Computed values

With HISS, we obtain for Co4Al3Ge [No. 123] (ε_biax = -3% in the (001) plane) (remark: doubtful: the cells may be in different spin or electronic states, so their differences needn't come from the stated change; without LO-TO splitting) a highest phonon wavenumber at q = 0 (without LO–TO splitting) of 378 cm^-1.